First-principles data

Calculations on the MoIr$_2$Co(100) surface [I4/mmm] (3.8 Å film) with PBEsol+DMFT yield a maximum PM-phase persistent d-shell moment of 1.250 Bohr magnetons, a largest instantaneous d-shell magnetic moment of 1.804 Bohr magnetons and a quasiparticle mass enhancement of 2.813. Calculations on the (010) surface of CoCu2Al [C2/m] (5.4 Å film) with r²SCAN yield a calculated bandgap energy of 0.00 eV.